crystal & case & theory & remark & calculated E_g(Γ) before the molecule arrives [eV] & calculated Γ-point band gap of the supercell in the pre-reaction complex [eV] \\
\hline
amorphous Nb2O5 network & reaction Nb-O + H2 → Nb-H + H-O of one molecule with one Nb-O bond, site selected as typical, Nb–O distance 2 Å, first shell of 6 O for the attacked Nb and 2 Nb for the leaving O, Nb–O–Nb = 163° & PBE0-D3(BJ) on r2SCAN+rVV10 geometries & a learned potential made the glass & 5.09 & 5.11 \\